Computed values

At the AM05 level, Co₆ZnGaSi₄ (P6/mmm) shows a net magnetic moment μ of 0.06 μB per atom.
At the N12 level, VAu (P4/nmm) shows a net magnetic moment μ of 0.00 μB per atom.